* AlN(0001) slab in which three of every four top aluminum atoms carry NH2 and the fourth carries NH3, reaction N-H* + MoOCl4 → N-MoOCl3* + HCl, 1.00 nm² cell: r²SCAN+rVV10 (remark: other bonds change too; the polar slab has an unscreened field) length of the new Mo-N bond in the product 1.77 Å
* F/NH-terminated amorphous Si3N4 (4.3 F nm⁻², 4.3 NH nm⁻²), reaction N-H* + MoF6 → N-MoF5* + HF, 1.16 nm² cell: r²SCAN+rVV10 (remark: its edge-sharing tetrahedra may be unusually reactive; one patch of a glass that a learned potential made; the slab has a lower form) length of the new Mo-N bond in the product 1.89 Å